With r2SCAN+D3(BJ), we obtain for Ga1 N5 O14 [I-4] ((001) in-plane biaxial strain of +4.5%) an energy relative to the unstrained cell of 2.318 meV/atom and a mean in-plane stress, positive in tension of 1.077 GPa.
With GFN1-xTB (tight binding), we obtain for rock-salt GaN [Fm-3m] a bulk modulus of 112 GPa. In the lab, it shows a bulk modulus of 208 GPa (NaCl type, high-pressure phase, equation-of-state fit, high-pressure X-ray diffraction).
Calculations on layered perovskite Sr2MoO4 (+2.4% strain along [100], no Poisson relaxation) with DFT-PBEsol yield a density of states within about 0.2 eV of the Fermi level of 0.407 states/eV per atom, an energy relative to the unstrained cell of 6.830 meV/atom and a uniaxial stress, positive in tension of 6.458 GPa.
With PET-OMat-S (machine-learned potential), we obtain for Zn2SSe [P3m1] (P3m1 order with 38% unlike pairs) an energy of formation of -0.75 eV per atom.
Calculations on Mo2 S3 Se1 [P2_1/m] (+1.5% uniaxial strain parallel to [010]) with PBE+D3(BJ) yield a lattice constant a of 5.483 Å, a lattice constant b of 3.227 Å, a lattice constant c of 12.26 Å, a density of 5.621 g/cm³, a mean distance to the nearest neighbour of 2.416 Å and a shortest distance from Se to its first shell of neighbours of 2.517 Å.
Calculations on C1 Si11 [Pm] with MACE-MPA-0 (machine-learned potential) yield a volume of 18.7 Å³ per atom.
Calculations on Al5P4As [I-4] (-3% biaxial strain in the (001) plane, other dimensions held) with DFT-PBEsol yield a mean electron mass of 0.31 electron masses.
Calculations on V2Al4O9 [Pbam] with PBE+U yield a largest spin moment on one atom of 1.910 μB.
With DFT-PBE, we obtain for TbCo4Ga [P6/mmm] an energy of formation of -0.26 eV per atom.
Calculations on Y1 Zn2 [P6_3/mmc] with AM05 yield a density of states within about 0.4 eV of the Fermi level of 0.729 states/eV per atom.
Calculations on Co1 Ni1 Pt2 [Pmmm] with SevenNet-l3i5 (machine-learned potential) yield a bulk modulus of 220 GPa.
Calculations on Mo1 Te4 W1 [C2/m] with rev-vdW-DF2 yield a shortest distance from Mo to its first shell of neighbours of 2.732 Å and a longest distance from Mo to its first shell of neighbours of 2.734 Å.
With MACE-MPA-0 (machine-learned potential), we obtain for Pb2ZrTiO6 [Amm2] (remark: doubtful: it relaxed to a cell whose proportions differ from the given one's by over 8%) a shear modulus (Hill average) of 25.23 GPa, a Young's modulus (Hill average) of 67.02 GPa, a Poisson's ratio (Hill average) of 0.328, a longitudinal speed of sound in a polycrystal of 3.689 km/s, a transverse speed of sound in a polycrystal of 1.866 km/s and an elastic Debye temperature of 253.2 K. Measurements on PbZr0.5Ti0.5O3 (alloy) find a shear modulus of 30 GPa (ceramic, sample possibly porous).
With HSE06@PBE, we obtain for Al8 As10 Ga1 In1 [Cm] ((100) in-plane biaxial strain of -1%) a calculated smallest direct gap of 1.954 eV.
Calculations on Al1 Li1 [P-6m2] with DFT-PBE yield a volume of 16.3 Å³ per atom.
With DFT-PBEsol, we obtain for Ga1 In1 N1 Sb1 [Pm] a volume of 21.8 Å³ per atom.
Calculations on Au1 Ni1 Pd2 Si4 [Pm] with DFT-PBEsol yield a mean distance from the Au site to its 10 nearest neighbours of 2.709 Å.
Calculations on Al1 Ga3 In1 P5 [R3m] with DFT-r2SCAN yield a static permittivity of 11.3.
Calculations on Zn4Te3S [P-43m] (-1.6% biaxial strain in the (001) plane) with DFT-PBEsol yield a calculated smallest direct gap of 1.012 eV.
Calculations on Hf1 O9 Pb3 Ti2 [Pm] with DFT-PBE yield a volume of 13.6 Å³ per atom.
With DFT-PBE, we obtain for Al1 As2 B1 [Cm] a density of states within about 0.2 eV of the Fermi level of 0.150 states/eV per atom.
With HSE06@PBE, we obtain for Mo2 S7 Se1 W2 [Pm] a calculated smallest direct gap of 1.870 eV.
Calculations on Rb2MoCl6 [Fm-3m] with HSEsol yield a largest spin moment on one atom of 1.785 μB.
Calculations on Hf1 O8 Si2 Sn1 [Imm2] with DFT (LDA) yield a mean electron mass of 0.35 electron masses.